Simulation summary

[r2SCAN] Ag₂ZnSiO₄ in No. 7, Si-site Pb (Pb_Si), 1 out of 4: a-axis lattice constant = 5.514 Å, cell parameter along the b axis = 5.579 Å, c lattice constant = 8.884 Å, average distance from the dopant site to its 4 nearest neighbors = 2.076 Å, ΔV/V (per-atom volumes) = 4.423 %
[r2SCAN] intermetallic Ta₃In in No. 223, In-site Cd (Cd_In), 1 out of 8: a-axis lattice constant = 5.295 Å, average distance from the dopant site to its 12 nearest neighbors = 2.967 Å, ΔV/V (per-atom volumes) = -0.200 %